First-principles data

SrCaMn4Ge4 in Cmmm
functional: HSE
atomic volume: 21.0 Å³ per atom

Lu3HfPd4 in No. 8
functional: r²SCAN
atomic volume: 20.1 Å³ per atom

BiSbSSe2 in No. 12
functional: HSE06+D3(BJ)
computed Eg: 0.18 eV

MgCuSi in No. 129
functional: DFT-LDA
D(E) averaged from about 0.2 eV below to about 0.2 eV above EF: 0.275 states/eV per atom

CaIrSn in No. 129
functional: PET-OMat-S (machine-learned potential)
remark: without LO-TO splitting
ω_max(Γ): 201 cm-1

RuNO2F6 in No. 65, at 3 GPa
functional: r²SCAN+D3(BJ)
unit cell dimension a: 6.716 Å
cell parameter along the b axis: 6.375 Å
c: 5.406 Å
mass density: 3.746 g cm⁻³
mean nearest-neighbour distance: 1.636 Å
shortest center-to-vertex distance in the N coordination polyhedron: 1.113 Å

MnPb in No. 198
functional: r²SCAN
remark: without LO-TO splitting
ω_max(Γ): 143 cm-1

EuSi2 in No. 139
functional: HSE12s
magnetization M: 2.34 μB per atom

N2S3O2 in No. 15, at 8 GPa
functional: SCAN+rVV10
atomic volume: 12.8 Å³ per atom

Mg4ZrAg in P4/mmm
functional: r²SCAN
D(E) averaged from about 0.2 eV below to about 0.2 eV above EF: 0.501 states/eV per atom

ordered CGe0.5Si3.5 in No. 44
functional: GGA-PBEsol
computed Eg: 0.00 eV

W8NbMo in P-1, -3% biaxial strain in the (001) plane
functional: PET-OMAD-S (machine-learned potential)
ΔE vs. the undeformed cell: 40.68 meV per atom
average of the two in-plane principal stresses (tension taken as positive): -14.34 GPa